r2SCAN+rVV10 shifted to the HSE06 gap run on Cs3SnGe2Cl9 (P-3m1) finished: calculated onset above band gap = 0.03 eV, onset of direct absorption at 10 per μm = 2.28 eV, direct absorption at 589 nm = 8.2 per μm, efficiency of an ideal solar cell 0.5 μm thick by direct absorption = 31.8 %
r2SCAN+rVV10 run on RbGaSnTe3 (Cmcm) finished: states at the Fermi level per eV per atom of its element (Ga 4s) = 0.039, states at the Fermi level per eV per atom of its element (Ga 4p) = 0.020, states at the Fermi level per eV per atom of its element (Sn 5s) = 0.063, states at the Fermi level per eV per atom of its element (Sn 5p) = 0.041, states at the Fermi level per eV per atom of its element (Te 5s) = 0.001, states at the Fermi level per eV per atom of its element (Te 5p) = 0.055
r2SCAN run on La2Pd3Sb (P63/mmc) finished: states at the Fermi level per eV per atom of its element (La 5d) = 0.26, states at the Fermi level per eV per atom of its element (La 4f) = 0.033, states at the Fermi level per eV per atom of its element (Pd 4d) = 0.19, states at the Fermi level per eV per atom of its element (Sb 5s) = 0.005, states at the Fermi level per eV per atom of its element (Sb 5p) = 0.13
HSE06 run on RbPuGeS4 (P-1) finished: calculated least direct gap = 2.88 eV